r²SCAN+rVV10 run on BiSiTe3 [P-31m, No. 162], neutral silicon vacancy defect, silicon-rich environment finished: formation energy = 1.90 eV
r2SCAN run on AlNTi3 [Pm-3m, No. 221], single nickel impurity atom (remark: it replaces Al) finished: heat of solution at saturation = 0.61 eV, change of volume = -4.1 Å³ per solute atom